Simulation summary

[PBEsol + transition-state theory with r2SCAN vibrations] W adatom on the Si-terminated (112) surface of C11b WSi2, top atoms shifted to the lowest form found in the cut's own cell (remark: the same calculation in r2SCAN missed its lab check on pure metals' adatoms; its lowest form is W on Si's site plus Si adatom; a lower path may exist; may depend on the cell's size; this form of the face wouldn't be stable in equilibrium): log10 of the defect's own diffusion coefficient in cm²/s at 300 °C (across [11-1]) = -13.1